Computed values

Formula	Symmetry	Case	Functional	Result	experiment
Sc7In24AlS48	R3, #146	-	r²SCANh	cell volume per atom 22 Å³ per atom	-
Mg2TeSe	R3m, #160	chlorine interstitial (Cl_i)	r²SCAN+rVV10	relaxation volume Ω_rel of an interstitial chlorine atom 16.7 Å³; change in total magnetic moment of the cell on adding one Cl atom 0.00 μ_B	-
W(N3)6	P-3, #147	-	DFT-r2SCAN	r2SCAN high-frequency relative permittivity 3.59	-
Ba3Ga3SbSi2O14	P321, #150	-	DFT-r2SCAN	cell volume per atom 14 Å³ per atom	-
Ti2SnO6	P-31m, #162	(10-12)-oriented surface	r²SCAN+rVV10	surface energy γ 1.3 J/m^2	-
CuGa15Bi8P8	C2, #5	-	r²SCAN+rVV10	net spin moment 0.0 μ_B/atom	-
Bi4Nb2O11	P-1, #2	-	DFT-HSE06	theoretical band gap Eg 3.5 eV	-
LiZr15N16	Im-3m, #229	non-spin-polarized	DFT-r2SCAN	formation enthalpy -1.9 eV per atom	-
MnCo6Al5	Cmmm	(010) surface	RPBE	RPBE ΔE_ads(*H) -0.54 eV	-
Y5Ge3	P6_3/mcm, #193	(11-22)-oriented surface	r²SCAN+rVV10	surface energy γ 1.4 J/m^2	-
rutile SnO2	P4_2/mnm, #136	-	B3LYP	theoretical band gap Eg 2.8 eV	band gap 3.5 eV (n-type electrode)
YZr2N3	I4/mmm, #139	(110)-oriented surface	r²SCAN+rVV10	work function Φ 1.9 eV	-